[HSE06-D3(BJ)//r2SCAN+rVV10] amorphous Ta2O5 with 4.7 OH per nm², dicarbonyl(cyclopentadienyl)(ethyl)ruthenium adsorbed, 1.27 nm² cell (remark: not checked against measurements; one patch of a glass that a learned potential made; the slab has a lower form): molecular adsorption energy (negative if bound) = -1.34 eV
[B2GP-PLYP-D3(BJ)//ωB97X-D3(BJ)] gas-phase EI fragmentation pathway CFI + e⁻ → CF + I⁺ + 2e⁻ (remark: this method's mean absolute error is over its lab check's limit): thermochemical threshold energy at 0 K = 12.10 eV
[DFT (r2SCAN)] 4H-silicon carbide (P63mc, No. 186), Bi dopant on a Si site (BiSi), Wyckoff 2b site, 4-fold coordinated by C, mean neighbour distance 1.89 Å: unpaired electrons (charge 0) = 1
[r2SCAN-D4//PBE0-D3(BJ)] gas-phase reaction AsH2(OEt) → AsH2(OH) + C2H4 (remark: not checked against measurements): reaction enthalpy at 298 K = 75.1 kJ/mol
[r2SCAN+rVV10] Al(001)/P4mm-KNbO3(001)/Al(001) junction in short circuit, 17 cation planes thick, ending in KO, fcc Al strained to fit the film, abrupt single-domain model (remark: not checked against measurements; an electrode reconstructed): out-of-plane strain in the film's middle (relative to the bulk at the same in-plane lattice) = -1.0 %
[HSE06-D3(BJ)//r2SCAN+rVV10] α-cristobalite SiO2(101) surface with a single-silanol density of 4.9 nm⁻², reaction O-SiMe3* + SiH(NMe2)3 → O-SiH(NMe2)2* + SiMe3(NMe2) (inhibitor's displacement; following O-H* + SiMe3(NMe2) → O-SiMe3* + HNMe2; the grafted Si is bonded to one O of the surface), 1.63 nm² surface cell (remark: not checked against measurements): adsorption energy before reaction (negative if bound) = -1.07 eV, reaction energy (from the separated reactants to the separated products) = -0.01 eV, reaction energy (from the separated reactants to the separated products, at the best site found) = -0.17 eV, reaction energy (from the separated reactants to the adsorbed products, before desorption) = -0.61 eV, desorption energy of the gaseous product = 0.60 eV
[optB88-vdW//rev-vdW-DF2] reaction Mo((CH3)3CN)(N(CH3)2)* → Mo((CH3)3CN)* + N(CH3)2* on Si-terminated Mo5Si3(110) (remark: this method puts whole depositions too far uphill; a ligand is bound by another atom than usual): reaction energy (each species adsorbed separately) = -0.08 eV
[r2SCAN-D4//PBE0-D3(BJ)] gas-phase reaction AlH2(iPr-amd) → AlH2 + iPr-amd, iPr-amd: N,N'-diisopropylacetamidinate (remark: not checked against measurements): reaction enthalpy at 298 K = 485.2 kJ/mol
[PBE0-D3(BJ)//ωB97X-D3(BJ)] the gas-phase dissociation CH3CHF2 → CH3CF2 + H, parent molecule: 1,1-difluoroethane (remark: not checked against measurements): bond dissociation energy at 0 K = 4.07 eV
[PBE0-D3(BJ)//ωB97X-D3(BJ)] electron-impact ion-pair formation from gas-phase SiBr3 giving SiBr2⁺ and Br⁻ (remark: not checked against measurements): thermochemical threshold energy at 0 K = 8.20 eV
[r2SCAN+rVV10] substrate-free (001) film of beta-Ga2O3 (C2/m) made up of 6 cationic layers, indexed on a 12.2 × 3.0 × 5.8 Å cell, 2×1 cell, with 2 × (O replaced by NH) on each face per 37 Å² cell (remark: not checked against measurements): spacing between cation layers 1 and 2 (counted from the surface, mean of both faces) = 2.848 Å, spacing between cation layers 2 and 3 (counted from the surface, mean of both faces) = 2.912 Å, spacing between cation layers 3 and 4 (counted from the surface, mean of both faces) = 2.711 Å
[transition-state theory on r2SCAN+rVV10 (no better than guessing on published processes)] bare Si(100) in the p(2×2) buckled-dimer reconstruction relative to OH-terminated amorphous HfO2 (6.7 groups/nm²), initial uptake of methylsilane with no inhibitor, precursor supplied at 10 Pa (remark: this method missed its lab check on sticking probabilities; first steps on ideal surfaces, not a film's selectivity; one patch of a glass that a learned potential made; this approach missed its lab check on selectivity; uptake on bare Si may be too low): log10 of the uptake rate on bare Si over that on HfO2 (400 °C) = 3.4, log10 of the uptake rate on bare Si over that on HfO2 (500 °C) = 3.0
[LC-ωPBE-D3(BJ)/SMD//B3LYP-D4] Si–N bond cleavage in Si(OH)3-NH2 (silicon nitride cluster model) via acid hydrolysis with aqueous H3O⁺, explicit solvation by 6 further H2O, 1 mol dm⁻³ etchant, by an associative mechanism (remark: this method missed its lab check; the change with temperature is unreliable; ωB97M-V's Si-N barriers are far below those from measured etch rates): log10 of the Eyring rate per bond in s⁻¹ (80 °C, 1 mol/L of etchant) = 8.3, log10 of the Eyring rate per bond in s⁻¹ (160 °C, 1 mol/L of etchant) = 7.8
[ωB97M-V/SMD//B3LYP-D4] the aqueous reaction H2O2 + Al(OH)2(OAlF2(H2O))(H2O) → AlF2(OOH)(H2O) + Al(OH)3(H2O), undissociated molecules at 1 mol/L in pure water, no explicit solvent (remark: checked against only a few measurements): Gibbs energy of reaction at 25 °C = 54.5 kJ/mol, electronic energy of reaction = 69.7 kJ/mol
[r2SCAN+rVV10] perovskite SrTiO3 supercell of 4 formula units with 1 Ti replaced by Mg and 1 O removed, lowest-energy configuration found, zero stress, space group Pm, pseudocubic axes with a ≤ b ≤ c (remark: not checked against measurements; the cell is polar, so this may be a frozen ferroelectric's response; omits the quantum motion that keeps real SrTiO3 non-polar; includes local shifts around the defects): ionic polarization from formal charges = 11.7 μC/cm²
[B3LYP-D4/C-PCM] the third transition state in the aqueous cleavage of the Si-O bond of Si(OH)2F-OSiH3 (a cluster model of SiO2) by acetic acid, 3 further explicit waters, etchant at 1 mol/L, associative path; at this point: Si-O breaks: Si-O distance (bond to the leaving group) = 2.277 Å, magnitude of the imaginary frequency = 153 cm-1
[r2SCAN+rVV10//rev-vdW-DF2] Co(CH2CHCH) on Co/Si-terminated CoSi(100) (remark: the same calculation in rev-vdW-DF2 missed its lab check; the slab's lower magnetic state isn't used): formation energy (against Co(s), CH4(g) and H2(g)) = 3.60 eV
[r2SCAN with HSE06 band edges] wurtzite ZnO (P63mc), Bi on Zn's site, in the growth that favours it most, with chemical potentials relative to the elements of 0 eV for Bi and -1.15 eV for Zn (remark: not checked against measurements): formation energy with Fermi level at valence band top (charge +1) = -0.97 eV, formation energy with Fermi level in mid gap = 0.31 eV
[r2SCAN+rVV10] hydroxylated α-Al2O3(0001) with 15.3 bridging OH/nm², after adsorption of 5.8 HF/nm², removal of one surface atom as AlF3(g), 1.37 nm² surface cell (remark: not checked against measurements; a rebuilt layer, which a real surface needn't reach; an upper bound): removal energy (at the easiest site found, with any ligands taken from the surface) = 4.85 eV
[r2SCAN+rVV10] P-doped silica glass (PSG, atomic P/Si = 1/8, Si32P4O74 supercell), reaction Si-O + HF → Si-F + H-O of one molecule with one Si-O bond, at one typical 1.62 Å bond of the attacked SiO4 unit, leaving O shared by 2 Si with a bond angle of 148°, product-state values (remark: the glass is a bond-switching model): Bader charge of the attacked Si = 3.28 e, Bader charge of the leaving O = -1.46 e, Bader charge of the molecule's F = -0.85 e, Bader charge of the transferred H = 0.66 e
[r2SCAN+rVV10//rev-vdW-DF2] monoclinic molybdenum tetrabromide (C2/m, No. 12) (remark: not checked against measurements; open d shells are described poorly without a U): harmonic free energy of formation at 200 °C (from solid Mo and Br2 gas at 1 bar) = -0.554 eV/atom, harmonic free energy of formation at 300 °C (from solid Mo and Br2 gas at 1 bar) = -0.490 eV/atom, harmonic free energy of formation at 400 °C (from solid Mo and Br2 gas at 1 bar) = -0.427 eV/atom
[r2SCAN+rVV10] Ru(0001), with a quarter layer of O in hcp hollows (2×2), reaction RuO4 → RuO3* + O*, 1.01 nm² cell: Bader charge of the reacting O atom at the transition state = -0.90 e
[r2SCAN+rVV10] a shorted capacitor of tetragonal (P4mm) PbTiO3 (001) between SrO-ended SrRuO3(001) electrodes, 17 cation planes thick, ending in TiO2, cubic perovskite SrRuO3 strained to fit the film, abrupt single-domain model, with Hf in place of all the outermost cations at its top interface (remark: not checked against measurements): energy difference between the polarities (polarized up minus down) = 0.37 J/m²
[ωB97X-D3(BJ)] gas-phase formation of SiHCl2NHN(CH3)2 and HCl from SiHCl3 and (CH3)2NNH2 by protonolysis: reaction entropy at 298 K and 1 bar = -19.5 J/(mol K), zero-point contribution to the reaction enthalpy = -12.6 kJ/mol